DFT results

Formula & Case & Functional & Remark & Maximum total ionisation cross section by electron impact [Å²] & Electron energy at the ionization cross section maximum [eV] \\
\hline
gaseous SnOI & name: iodooxotin & binary-encounter-Bethe (BEB) theory on Hartree-Fock orbitals with an ωB97M-V threshold & not checked against measurements & 10.3 & 58 \\
gaseous B(vinyl)3 & name: trivinylborane & binary-encounter-Bethe (BEB) theory on Hartree-Fock orbitals with an ωB97M-V threshold & not checked against measurements & 16.2 & 72 \\
gaseous Zr(SiH3)(OMe)3 & name: trimethoxo(silyl)zirconium & binary-encounter-Bethe (BEB) theory on Hartree-Fock orbitals with an ωB97M-V threshold & not checked against measurements; Hartree-Fock's electronic state may differ from DFT's & 21.1 & 78 \\
gaseous BEtCl2 & name: dichloro(ethyl)borane & binary-encounter-Bethe (BEB) theory on Hartree-Fock orbitals with an ωB97M-V threshold & not checked against measurements & 13.2 & 73 \\
gaseous ZrHCl2 & name: dichlorohydridozirconium & binary-encounter-Bethe (BEB) theory on Hartree-Fock orbitals with an ωB97M-V threshold & not checked against measurements; Hartree-Fock's electronic state may differ from DFT's & 11.0 & 68 \\
gaseous LiH & name: lithium hydride & binary-encounter-Bethe (BEB) theory on Hartree-Fock orbitals with an ωB97M-V threshold & not checked against measurements & 3.46 & 37 \\
gaseous GeH3(OiPr) & name: isopropoxygermane & binary-encounter-Bethe (BEB) theory on Hartree-Fock orbitals with an ωB97M-V threshold & not checked against measurements & 13.6 & 76 \\
gaseous Rh(OMe)3 & name: trimethoxorhodium & binary-encounter-Bethe (BEB) theory on Hartree-Fock orbitals with an ωB97M-V threshold & not checked against measurements; Hartree-Fock's electronic state may differ from DFT's & 17.2 & 88 \\